| Compound | Symmetry | Theory | Result |
|---|---|---|---|
| BaYCuCoO₅ | P4/nmm, tetragonal | r²SCAN+U | nearest neighbours (Co–O) 1.79 Å; nearest neighbours (Cu–O) 1.96 Å; nearest neighbours (Y–O) 2.40 Å; nearest neighbours (Ba–O) 2.74 Å |
| Fe₁₀Si | C2/m, monoclinic | r2SCAN | nearest neighbours (Fe–Fe) 2.44 Å; nearest neighbours (Fe–Si) 2.47 Å |